- non-crystalline Al₂O₃-MgO-HfO₂-Y₂O₃ (30.1 mol% HfO₂, 28.8 mol% Al₂O₃ and 8.2 mol% Y₂O₃, balance MgO): r2SCAN+rVV10 (remark: a learned potential made the glass; this method failed its lab check; its conductivities tend to be low) Allen-Feldman thermal conductivity (100 K) 0.425 W/(m K), Allen-Feldman thermal conductivity (150 K) 0.639 W/(m K), Allen-Feldman thermal conductivity (200 K) 0.802 W/(m K), Allen-Feldman thermal conductivity (250 K) 0.920 W/(m K), Allen-Feldman thermal conductivity (400 K) 1.12 W/(m K), Allen-Feldman thermal conductivity (500 K) 1.18 W/(m K)